Computed values

Crystal & Symmetry & Method & Result \\
\hline
La6AgSn & No. 139 & r2SCAN & silver electric field gradient (Vzz) -4.22 ×10²¹ V/m²; EFG asymmetry (Ag) 0.00; tin electric field gradient (Vzz) -1.54 ×10²¹ V/m²; EFG asymmetry (Sn) 0.00 \\
Hf4NbRh3 & Pmmm & r2SCAN & niobium electric field gradient (Vzz) -8.44 ×10²¹ V/m²; EFG asymmetry (Nb) 0.29; Nb quadrupolar coupling constant CQ (absolute value) 65.3 MHz; highest ν_NQR(Nb) 10.8 MHz \\